Computed values

amorphous SiO2, one H2 molecule, at one cell's bottleneck, in a ring of 9 Si and 9 O atoms, centred 2.25 Å from the nearest atom of the undisturbed glass, closest contact H to O 2.18 Å by r2SCAN+rVV10 (remark: a learned potential made the glass) → length of the diffusive jump over the energy barrier 5.4 Å, maximum net displacement of a glass atom in the jump over the barrier 0.1 Å, single-jump Ea from the less stable side (coarser settings) 0.38 eV, ΔE‡ for that one hop from the deeper to the shallower site (coarser settings) 0.42 eV
hydrogenated a-SiCN containing 39 atom % H (Si36N22C28H54 supercell), one Ar atom, at one cell's bottleneck, centred 1.81 Å from the nearest atom of the undisturbed glass, closest contact Ar to H 2.62 Å by r2SCAN+rVV10 (remark: the glass is a bond-switching model) → length of the diffusive jump over the energy barrier 7.6 Å, maximum net displacement of a glass atom in the jump over the barrier 0.1 Å, single-jump Ea from the less stable side (coarser settings) 0.43 eV, ΔE‡ for that one hop from the deeper to the shallower site (coarser settings) 0.44 eV
a-Al3O3N, one Ar atom, at one cell's bottleneck, in a ring of 5 Al, 1 N and 4 O atoms, centred 1.76 Å from the nearest atom of the undisturbed glass, closest contact Ar to O 2.42 Å by r2SCAN+rVV10 (remark: a learned potential made the glass; bonds of the glass change) → length of the diffusive jump over the energy barrier 5.1 Å, maximum net displacement of a glass atom in the jump over the barrier 1.1 Å, single-jump Ea from the less stable side (coarser settings) 1.24 eV, ΔE‡ for that one hop from the deeper to the shallower site (coarser settings) 2.14 eV
a-Si2N2O, one Ar atom, at one cell's bottleneck, in a ring of 6 Si, 2 N and 4 O atoms, centred 1.97 Å from the nearest atom of the undisturbed glass, closest contact Ar to N 2.38 Å by r2SCAN+rVV10 (remark: a learned potential made the glass) → length of the diffusive jump over the energy barrier 5.6 Å, maximum net displacement of a glass atom in the jump over the barrier 0.2 Å, single-jump Ea from the less stable side (coarser settings) 1.82 eV, ΔE‡ for that one hop from the deeper to the shallower site (coarser settings) 4.10 eV
hydrogenated amorphous silicon nitride (SiN:H) with 20% H (modelled as Si44N62H26), one NO molecule, at one cell's bottleneck, in a ring of 9 Si and 9 N atoms, centred 1.69 Å from the nearest atom of the undisturbed glass, closest contact O to H 1.93 Å by r2SCAN+rVV10 (remark: the glass is a bond-switching model; the search can miss sites where the gas takes an electron or reacts; for the intact gas, which may also react with the glass) → length of the diffusive jump over the energy barrier 1.8 Å, maximum net displacement of a glass atom in the jump over the barrier 0.6 Å, single-jump Ea from the less stable side (coarser settings) 0.04 eV, ΔE‡ for that one hop from the deeper to the shallower site (coarser settings) 0.11 eV
H-free amorphous silicon oxycarbide with 9 at.% C (Si42C10O64 model), one CH4 molecule, at one cell's bottleneck, in a ring of 8 Si, 2 C and 6 O atoms, centred 1.42 Å from the nearest atom of the undisturbed glass, closest contact H to O 2.03 Å by r2SCAN+rVV10 (remark: the glass is a bond-switching model) → length of the diffusive jump over the energy barrier 8.4 Å, maximum net displacement of a glass atom in the jump over the barrier 0.2 Å, single-jump Ea from the less stable side (coarser settings) 2.88 eV, ΔE‡ for that one hop from the deeper to the shallower site (coarser settings) 4.74 eV
amorphous Si36O75H6 cell representing SiO2 with one OH per six silicon atoms, one H2O molecule, at one cell's bottleneck, in a ring of 7 Si and 7 O atoms, centred 1.8 Å from the nearest atom of the undisturbed glass, closest contact H to O 1.76 Å by r2SCAN+rVV10 (remark: the glass is a bond-switching model; a lower path may be missing) → length of the diffusive jump over the energy barrier 4.0 Å, maximum net displacement of a glass atom in the jump over the barrier 0.4 Å, single-jump Ea from the less stable side (coarser settings) 0.60 eV, ΔE‡ for that one hop from the deeper to the shallower site (coarser settings) 0.68 eV
Si27C18O45H54 supercell representing low-k OSG (SiCOH) with 2 terminal methyls per 3 Si, one Ne atom, at one cell's bottleneck, in a ring of 13 Si and 13 O atoms, centred 1.42 Å from the nearest atom of the undisturbed glass, closest contact Ne to H 2.31 Å by r2SCAN+rVV10 (remark: the glass is a bond-switching model) → length of the diffusive jump over the energy barrier 5.4 Å, maximum net displacement of a glass atom in the jump over the barrier 1.2 Å, single-jump Ea from the less stable side (coarser settings) 0.10 eV, ΔE‡ for that one hop from the deeper to the shallower site (coarser settings) 0.25 eV
a-HfO2, one He atom, at one cell's bottleneck, in a ring of 5 Hf and 5 O atoms, centred 0.93 Å from the nearest atom of the undisturbed glass, closest contact He to Hf 1.95 Å by r2SCAN+rVV10 (remark: a learned potential made the glass; bonds of the glass change) → length of the diffusive jump over the energy barrier 5.5 Å, maximum net displacement of a glass atom in the jump over the barrier 0.4 Å, single-jump Ea from the less stable side (coarser settings) 0.62 eV, ΔE‡ for that one hop from the deeper to the shallower site (coarser settings) 0.75 eV
Si40O40N18C10H14 model of amorphous SiOCN with 11 at.% hydrogen, one H2 molecule, at one cell's bottleneck, in a ring of 9 Si, 6 N and 3 O atoms, centred 1.67 Å from the nearest atom of the undisturbed glass, closest contact H to H 1.83 Å by r2SCAN+rVV10 (remark: the glass is a bond-switching model) → length of the diffusive jump over the energy barrier 4.8 Å, maximum net displacement of a glass atom in the jump over the barrier 0.0 Å, single-jump Ea from the less stable side (coarser settings) 0.34 eV, ΔE‡ for that one hop from the deeper to the shallower site (coarser settings) 0.38 eV
a-Si4O5N2, one H2 molecule, at one cell's bottleneck, in a ring of 7 Si, 1 N and 6 O atoms, centred 1.79 Å from the nearest atom of the undisturbed glass, closest contact H to O 2.20 Å by r2SCAN+rVV10 (remark: a learned potential made the glass) → length of the diffusive jump over the energy barrier 7.2 Å, maximum net displacement of a glass atom in the jump over the barrier 0.1 Å, single-jump Ea from the less stable side (coarser settings) 0.84 eV, ΔE‡ for that one hop from the deeper to the shallower site (coarser settings) 0.97 eV
glassy phosphosilicate network of composition Si32P4O74 with 0.125 P atoms per Si, one Xe atom, at one cell's bottleneck, in a ring of 9 Si, 1 P and 10 O atoms, centred 2.3 Å from the nearest atom of the undisturbed glass, closest contact Xe to O 2.79 Å by r2SCAN+rVV10 (remark: the glass is a bond-switching model) → length of the diffusive jump over the energy barrier 5.7 Å, maximum net displacement of a glass atom in the jump over the barrier 0.9 Å, single-jump Ea from the less stable side (coarser settings) 0.12 eV, ΔE‡ for that one hop from the deeper to the shallower site (coarser settings) 2.62 eV
organosilicate glass (SiCOH) with one methyl group to three Si (modelled as Si30C10O55H30), one Xe atom, at one cell's bottleneck, centred 1.46 Å from the nearest atom of the undisturbed glass, closest contact Xe to H 2.86 Å by r2SCAN+rVV10 (remark: the glass is a bond-switching model) → length of the diffusive jump over the energy barrier 4.8 Å, maximum net displacement of a glass atom in the jump over the barrier 1.7 Å, single-jump Ea from the less stable side (coarser settings) 0.10 eV, ΔE‡ for that one hop from the deeper to the shallower site (coarser settings) 1.37 eV
methyl-terminated OSG (SiCOH) with Me/Si = 1.0 (Si22C22O33H66 cell), one He atom, at one cell's bottleneck, centred 1.64 Å from the nearest atom of the undisturbed glass, closest contact He to H 2.29 Å by r2SCAN+rVV10 (remark: the glass is a bond-switching model; the top is approximate, as no saddle converged) → length of the diffusive jump over the energy barrier 1.6 Å, maximum net displacement of a glass atom in the jump over the barrier 1.2 Å, single-jump Ea from the less stable side (coarser settings) 0.01 eV, ΔE‡ for that one hop from the deeper to the shallower site (coarser settings) 0.03 eV
amorphous Si36F8O68 representing fluorosilicate glass (SiOF) with 7 at.% F, one Ar atom, at one cell's bottleneck, in a ring of 7 Si and 7 O atoms, centred 2.01 Å from the nearest atom of the undisturbed glass, closest contact Ar to O 2.72 Å by r2SCAN+rVV10 (remark: the glass is a bond-switching model) → length of the diffusive jump over the energy barrier 5.3 Å, maximum net displacement of a glass atom in the jump over the barrier 0.4 Å, single-jump Ea from the less stable side (coarser settings) 0.38 eV, ΔE‡ for that one hop from the deeper to the shallower site (coarser settings) 1.07 eV
C96H54 model of a-C:H at 36 at% H, one NO molecule, at one cell's bottleneck, in a ring of 26 C atoms, centred 1.38 Å from the nearest atom of the undisturbed glass, closest contact N to H 1.56 Å by r2SCAN+rVV10 (remark: the glass is a bond-switching model; the search can miss sites where the gas takes an electron or reacts; the barrier is only a lower bound for its path) → length of the diffusive jump over the energy barrier 4.2 Å, maximum net displacement of a glass atom in the jump over the barrier 0.7 Å
a-SiO_x with x = 1.75 (simulation cell: Si40O70), one Ar atom, at one cell's bottleneck, in a ring of 8 Si and 7 O atoms, centred 2.54 Å from the nearest atom of the undisturbed glass, closest contact Ar to O 2.77 Å by r2SCAN+rVV10 (remark: the glass is a bond-switching model) → length of the diffusive jump over the energy barrier 5.1 Å, maximum net displacement of a glass atom in the jump over the barrier 0.1 Å, single-jump Ea from the less stable side (coarser settings) 0.61 eV, ΔE‡ for that one hop from the deeper to the shallower site (coarser settings) 0.75 eV
hydrogenated amorphous silicon (a-Si:H) containing 10% hydrogen (H12Si108 supercell), one H2O molecule, at one cell's bottleneck, in a ring of 16 Si atoms, centred 1.42 Å from the nearest atom of the undisturbed glass, closest contact H to H 1.39 Å by r2SCAN+rVV10 (remark: a learned potential made the glass; for the intact gas, which may also react with the glass; one of the path's saddles is unconfirmed, so the barrier may be too low) → length of the diffusive jump over the energy barrier 5.7 Å, maximum net displacement of a glass atom in the jump over the barrier 0.3 Å, single-jump Ea from the less stable side (coarser settings) 1.20 eV, ΔE‡ for that one hop from the deeper to the shallower site (coarser settings) 1.25 eV
amorphous organosilicate dielectric (SiCOH) with a CH2 bridge fraction of 0.25 (model composition Si32C16O48H32), one CO2 molecule, at one cell's bottleneck, in a ring of 8 Si and 8 O atoms, centred 2.13 Å from the nearest atom of the undisturbed glass, closest contact O to H 2.10 Å by r2SCAN+rVV10 (remark: the glass is a bond-switching model) → length of the diffusive jump over the energy barrier 3.5 Å, maximum net displacement of a glass atom in the jump over the barrier 0.6 Å, single-jump Ea from the less stable side (coarser settings) 0.20 eV, ΔE‡ for that one hop from the deeper to the shallower site (coarser settings) 0.48 eV
Si28B24N54C8H10 model of amorphous SiBCN with 8 at.% hydrogen, one Kr atom, at one cell's bottleneck, in a ring of 5 Si, 4 B, 1 C and 8 N atoms, centred 1.68 Å from the nearest atom of the undisturbed glass, closest contact Kr to H 1.94 Å by r2SCAN+rVV10 (remark: the glass is a bond-switching model) → length of the diffusive jump over the energy barrier 3.7 Å, maximum net displacement of a glass atom in the jump over the barrier 1.1 Å, single-jump Ea from the less stable side (coarser settings) 0.15 eV, ΔE‡ for that one hop from the deeper to the shallower site (coarser settings) 1.41 eV
amorphous TiO2, one H2O molecule, at one cell's bottleneck, centred 2.04 Å from the nearest atom of the undisturbed glass, closest contact H to O 1.59 Å by r2SCAN+rVV10 (remark: a learned potential made the glass; for the intact gas, which may also react with the glass; the gas only turns or shifts at the saddle; a lower path may be missing) → length of the diffusive jump over the energy barrier 0.3 Å, maximum net displacement of a glass atom in the jump over the barrier 0.4 Å, single-jump Ea from the less stable side (coarser settings) 0.03 eV, ΔE‡ for that one hop from the deeper to the shallower site (coarser settings) 0.76 eV
a-ZrO2, one Ar atom, at one cell's bottleneck, in a ring of 5 Zr and 5 O atoms, centred 1.74 Å from the nearest atom of the undisturbed glass, closest contact Ar to O 2.36 Å by r2SCAN+rVV10 (remark: a learned potential made the glass; bonds of the glass change; a lower path may be missing) → length of the diffusive jump over the energy barrier 3.9 Å, maximum net displacement of a glass atom in the jump over the barrier 1.1 Å, single-jump Ea from the less stable side (coarser settings) 2.47 eV, ΔE‡ for that one hop from the deeper to the shallower site (coarser settings) 2.52 eV
BPSG oxide with atomic ratios B/Si = 3/14 and P/Si = 2/14 (simulation cell Si28B6P4O75), one NH3 molecule, at one cell's bottleneck, in a ring of 5 Si, 1 B, 1 P and 7 O atoms, centred 2.14 Å from the nearest atom of the undisturbed glass, closest contact H to O 2.12 Å by r2SCAN+rVV10 (remark: the glass is a bond-switching model; a lower path may be missing) → length of the diffusive jump over the energy barrier 2.9 Å, maximum net displacement of a glass atom in the jump over the barrier 0.6 Å, single-jump Ea from the less stable side (coarser settings) 0.84 eV, ΔE‡ for that one hop from the deeper to the shallower site (coarser settings) 1.14 eV
hydrogenated a-SiCN containing 21 atom % H (Si46N32C26H28 supercell), one H2O molecule, at one cell's bottleneck, in a ring of 9 Si, 4 C and 5 N atoms, centred 1.68 Å from the nearest atom of the undisturbed glass, closest contact H to N 1.52 Å by r2SCAN+rVV10 (remark: the glass is a bond-switching model; for the intact gas, which may also react with the glass) → length of the diffusive jump over the energy barrier 4.6 Å, maximum net displacement of a glass atom in the jump over the barrier 0.3 Å, single-jump Ea from the less stable side (coarser settings) 0.64 eV, ΔE‡ for that one hop from the deeper to the shallower site (coarser settings) 1.19 eV